First-principles data

Compound	Symmetry	Method	Result
tetragonal perovskite SrZrO3	-	r2SCAN	percent change in lattice parameter a per 1% change in volume 0.39; Δc/c (%) per 1% ΔV/V 0.23
Bi2P4O13	C2/c	r2SCAN	percent change in lattice parameter a per 1% change in volume 0.33; Δb/b (%) per 1% ΔV/V 0.32; Δc/c (%) per 1% ΔV/V 0.26
Ge2V2O7	C2/c	r2SCAN+U	percent change in lattice parameter a per 1% change in volume 0.84; Δb/b (%) per 1% ΔV/V 0.06; Δc/c (%) per 1% ΔV/V 0.28
ordered W0.5Mo0.5Se2	P-6m2, No. 187	r2SCAN+rVV10	percent change in lattice parameter a per 1% change in volume 0.12; Δc/c (%) per 1% ΔV/V 0.76